Calculated properties

Within ωB97X-D3(BJ), the activated complex through which MoO$_2$Br$_2$ and In(CH$_3$)$_3$ exchange ligands in the gas phase to form MoO$_2$(CH$_3$)Br and In(CH$_3$)$_2$Br (singlet PES) is found to have an imaginary frequency ν‡ (absolute value) of 64 cm-1, a length of the extra oxygen-indium bond connecting the two reaction partners of 2.41 angstrom, a Mayer bond order of the extra oxygen–indium bond connecting the two reactant fragments of 0.14 and an overall charge on the first reactant's atoms by Hirshfeld (stockholder) partitioning of 0.10 e.

HfS2 (P-3m1) with As on 1.04% of the S sites (3.1×10²⁰ cm⁻³) (bulk layered crystal, periodic array of neutral dopants, at the undoped r2SCAN+rVV10 lattice, no spin-orbit coupling) was studied in TASK on r2SCAN+rVV10 geometries (remark: not checked against measurements), where its calculated E − E$_{VBM}$ of the second-lowest minority-spin impurity band in the gap, band average equals 0.86 eV, its calculated E$_{bottom}$ of the second-lowest minority-spin in-gap impurity band measured from the VBM equals 0.84 eV, its calculated top of the second-lowest minority-spin impurity band in the gap above the valence band edge equals 0.87 eV, its electron occupancy of the next-to-lowest minority-spin impurity band in the gap equals 0.0 %, its As-projected weight of the second-lowest minority-spin IB in the gap equals 37 % and its projected weight on the arsenic dopant's neighbours of the second-lowest minority-spin impurity band in the band gap equals 23 %.